We ran r2SCAN+rVV10 on Ti(OMe)4 adsorbed on α-quartz SiO2(0001) with 9.7 geminal silanols per nm² (coverage 0.70 per nm², intact) and found that its shortest Ti-O bond length between adsorbate and surface is 2.34 Å, its shortest H-bond distance r(H···O), surface-donated is 1.60 Å, its largest Δd(Ti-O) on adsorption is 0.077 Å and its largest Δd(C-O) on adsorption is 0.013 Å.